Computed values

At the r2SCAN+U level, Mo2LaCaO8 (I-4) shows a largest spin moment within a sphere of 0.46 μB.